Simulation summary

V2Si2O7 (P-1) (u: 4.6, j: 0.5, bands: r2scan, kelvin: 600) was studied in r2SCAN+DMFT on the frontier bands at 600 K with U = 4.6 eV and J = 0.5 eV, paramagnetic, where its paramagnetic gap from DMFT on the frontier bands equals 2.96 eV and its long-time local moment m_z (frontier-band DMFT, PM phase) equals 2 Bohr magnetons.
Ca3Ru2O7 (Cmc21) (bands: r2scan, kelvin: 600) was studied in r2SCAN+DMFT on the frontier bands at 600 K, paramagnetic, where its paramagnetic gap from DMFT on the frontier bands equals 0.0 eV and its long-time local moment m_z (frontier-band DMFT, PM phase) equals 1.9 Bohr magnetons.
CaPrNi2O6 (Pmn21) (bands: r2scan, kelvin: 600) was studied in r2SCAN+DMFT on the frontier bands at 600 K, paramagnetic (remark: 4f levels left out), where its paramagnetic gap from DMFT on the frontier bands equals 0.0 eV and its quasiparticle mass renormalisation factor from DMFT in the frontier-band subspace equals 1.2.
Within r2SCAN+DMFT on the frontier bands at 600 K, paramagnetic, Mg2RuO4 (P4122) (bands: r2scan, kelvin: 600) is found to have a paramagnetic gap from DMFT on the frontier bands of 1.6 eV and a long-time local moment m_z (frontier-band DMFT, PM phase) of 2 Bohr magnetons.